Computed values

La2Au2GeIn [P3m1], +3% uniaxial strain along [1-100], other dimensions held | DFT (r2SCAN) | mean distance to the nearest neighbour: 2.901 Å | shortest distance from Au to its first shell of neighbours: 2.757 Å | longest distance from Au to its first shell of neighbours: 2.812 Å
C15 V2Zr [Fd-3m], ε_biax = +2.4% in the (001) plane | DFT-PBEsol (remark: without LO-TO splitting) | highest zone-center phonon: 249 cm-1
Ta4Ti3C7 [Cm] | DFT-PBE | computed band gap: 0.00 eV
NbTa2AsO10 [Amm2] | DFT (LDA) | computed band gap: 2.97 eV